Computed values

compound & case & method & remark & initial-state O 1s binding-energy shift (relative to its element's mean in the defect-free film) [eV] & initial-state O 1s binding-energy shift (relative to the same atom without the defect) [eV] \\
\hline
amorphous In-Ga-Zn oxide (In:Ga:Zn = 2:1:2) & O atom (bonded to 1 In, 1 Ga and 1 Zn; to 2 In and 1 Ga without the defect; 2.71 Å from the defect) at an O vacancy with one H 2.2 Å away (charge -1; as H on metal; the missing O was bonded to 3 In and 1 Ga; the metals nearest to the vacant site are Ga at 1.6 Å, In at 2.2 Å, In at 2.5 Å, In at 2.5 Å and Ga at 3.4 Å) & r2SCAN & not checked against measurements; a learned potential made the glass; it may ionize in a larger cell; metals trap two of the electrons, and in HSE06 such forms are almost never as stable as charge +1; without the cell's charged background, about 0.2 eV higher per unit of positive charge; with the core hole its sign may differ & -0.96 & -0.45 \\
non-crystalline In-Ga oxide of metal composition In:Ga = 2:1 & O atom (bonded to 3 In and 1 Ga; to 4 In and 1 Ga without the defect; 3.13 Å from the defect) at interstitial H (charge -1; as H on metal; nearest metals In at 1.8 Å, In at 1.9 Å, In at 2.9 Å, In at 3.0 Å and Ga at 3.7 Å) & r2SCAN & not checked against measurements; a learned potential made the glass; usually not the lowest form at this charge; without the cell's charged background, about 0.2 eV higher per unit of positive charge; with the core hole its sign may differ & -0.23 & -0.31 \\